Calculated properties

| Compound | Space group | Case | Functional | Remark | Result | measured |
|---|---|---|---|---|---|---|
| RuGe | P6₃/mmc | starting prototype: wurtzite | PET-OMat-S (machine-learned potential) | - | volume 18.9 Å³ per atom | - |
| AlBiO₂Te | I4mm | - | GGA-PBE | - | formation energy -1.25 eV per atom | - |
| BaSrZr2O6 | Pmm2 | -1% uniaxial strain along [010] | rigid-ion Morse (force field) | doubtful | volume 14.5 Å³ per atom | - |
| TiRuIrAl | P4mm | uniaxial [001] strain of +3%, laterally clamped | r²SCAN | - | uniaxial stress, positive in tension 12.01 GPa | - |
| InAlMgO₄ | R3m | +1.5% [112̄0]/[0001] shear strain | r2SCAN+D3(BJ)-ATM | - | theoretical smallest direct gap 3.262 eV | - |
| Cd₃HgSTe₃ | Pm | under biaxial strain of -0.5% in the (100) plane | RPBE | - | energy relative to the unstrained cell 0.385 meV/atom; mean in-plane stress, positive in tension -0.349 GPa | - |
| TaMoSe₄ | P6̄m2 | under biaxial strain of +3% in the (0001) plane | LDA | - | density of states within about 0.2 eV of the Fermi level 0.434 states/eV per atom | - |
| ordered Zr₀.₅Ti₀.₅Si | P2₁/m | under biaxial strain of -0.5% in the (010) plane | MACE-MPA-0 (machine-learned potential) | - | volume 16.2 Å³ per atom | - |
| ordered Ga₀.₇₅Al₀.₂₅N | P4̄3m | under biaxial strain of +2% in the (001) plane | GGA-PBEsol | - | lowest optical phonon at the zone centre (negative if imaginary) 187.9 cm⁻¹; mean electronic relative permittivity 5.611; long-wavelength refractive index (mean over directions) 2.369; birefringence (extraordinary less ordinary index) -0.008 | - |
| GeZrO₃ | Amm2 | - | HSE06@PBE | - | theoretical band gap 3.53 eV | - |
| TiSi₃O₈ | C2 | - | SevenNet-0+D3(BJ) (machine-learned potential) | - | formation energy -2.86 eV per atom | - |
| SnSi11 | Cm | -0.75% uniaxial strain along [001] | PET-OMAD-S (machine-learned potential) | - | volume 20.9 Å³ per atom | - |
| PtZrTiS6 | - | sheet | r²SCAN | - | theoretical band gap 1.21 eV | - |
| GeC | R-3m | on the lattice of SiC | PET-OMAD-S (machine-learned potential) | without LO-TO splitting | highest zone-center phonon 1089 cm⁻¹ | - |
| Ta₂TiVGe₄ | P2/m | - | PET-OMat-S (machine-learned potential) | - | formation energy -0.06 eV per atom | - |
| AuCu3-type YIn3 | Pm-3m | - | CHGNet 0.3.0 (machine-learned potential) | - | lowest optical phonon at the zone centre (negative if imaginary) 19.53 cm⁻¹ | - |
| CoPd3Ge2Si2 | Pm | - | GGA-PBEsol | - | density of states within about 0.2 eV of the Fermi level 0.294 states/eV per atom | - |
| BaZnFeH6 | F-43m | - | HSE06 | - | theoretical band gap 2.49 eV | - |
| CaSc₂Si₂ | P4mm | - | GGA-PBEsol | doubtful: the gap is so narrow that the bands may be crossed or inverted | theoretical smallest direct gap 0.502 eV | - |
| ordered Fe₂As₀.₅P₀.₅ | P2₁/m | FM ordering | WC | doubtful: it includes the strain energy of another functional's geometry | formation energy -0.26 eV per atom | - |
| NiZnInAs | P3m1 | - | SevenNet-0 (machine-learned potential) | - | lowest optical phonon at the zone centre (negative if imaginary) 94.25 cm⁻¹ | - |
| CsSb | P6₃/mmc | - | GGA-PBEsol | - | density of states within about 0.2 eV of the Fermi level 4.089 states/eV per atom; mean Fermi velocity 1.099 10⁵ m/s; energy relative to the P212121 structure 1093 meV/atom | - |
| Fe₃PdPtNi | P3m1 | - | GGA-PBE | doubtful: it includes the strain energy of another functional's geometry | formation energy 0.01 eV per atom | - |
| RhCo₄ | I4/mmm | - | PW91 | - | density of states within about 0.2 eV of the Fermi level 1.308 states/eV per atom; spin polarisation near the Fermi level -40.97 %; largest spin moment on one atom 1.710 μB | - |
| pyrite-type ZnSe₂ | - | - | PBE+D3(BJ) | - | lattice constant a 6.263 Å; density 6.037 g/cm³; mean distance to the nearest neighbour 2.465 Å; shortest distance from Zn to another atom 2.630 Å | a = 6.29 Å (pyrite, synthesized under high pressure) |
| V5SnN6 | C2/m | - | r²SCAN | - | density of states within about 0.4 eV of the Fermi level 0.650 states/eV per atom | - |
| Hf₂VC₃ | P3̄m1 | - | SevenNet-l3i5 (machine-learned potential) | - | formation energy -0.77 eV per atom | - |
| B₂NAs | C2/m | - | r²SCAN | doubtful: it includes the strain energy of another functional's geometry | formation energy -0.12 eV per atom | - |
| HfTa₃Si₄ | Pm | - | LDA | - | volume 15.2 Å³ per atom | - |
| TaTi3Si2Ge2 | Pmmm | - | GGA-PBE | - | lattice constant a 3.653 Å; lattice constant b 4.579 Å; lattice constant c 7.536 Å; density 6.928 g/cm³; mean distance to the nearest neighbour 2.616 Å | - |
| Ga₃AlN₃P | P3m1 | +2.25% [0001]/[11̄00] shear strain | SCAN | - | density of states within about 0.2 eV of the Fermi level 0.054 states/eV per atom | - |
| Zr₃Ag | Pm3̄m | under biaxial strain of -1% in the (001) plane | r²SCAN | - | lowest optical phonon at the zone centre (negative if imaginary) 100.3 cm⁻¹ | - |